Sn in place of one Si atom 4.5 Å below the Si-terminated IrSi(011) surface (axes b < a < c) was studied in rev-vdW-DF2 (remark: this method missed its lab check on pure metals; a whole plane shifted sideways, so it may depend on the slab's size), where its substitution energy referenced to solid α-Sn and solid Si equals 1.47 eV.

AlH2* dissociation to AlH* + H* on the NiAl(110) surface exposing both Al and Ni was studied in optB88-vdW//rev-vdW-DF2 (remark: this method puts whole depositions too far uphill), where its surface reaction energy ΔE, each adsorbate in its own cell equals -0.07 eV.